Simulation summary

Crystal	Symmetry	Case	Functional	Remark	Result
zinc-blende AlAs	#216	+2.4% uniaxial strain along [001]	DFT (LDA)	-	hole effective mass (harmonic mean over directions) 0.231 m0; strain energy E_s 3.057 meV/atom; σ_uniaxial (tensile > 0) 1.898 GPa
ordered Mg₀.₂Hg₀.₂Zn₀.₆S	#160	-	DFT (PBEsol)	-	hole effective mass (harmonic mean over directions) 0.462 m0
ordered Mg₀.₂₅Cd₀.₂₅Zn₀.₅O	#6	-	DFT (PBEsol)	-	hole effective mass (harmonic mean over directions) 0.525 m0
HfCl₄	#13	-1% uniaxial strain along [001]	PBE+D3(BJ)	doubtful	hole effective mass (harmonic mean over directions) 1.673 m0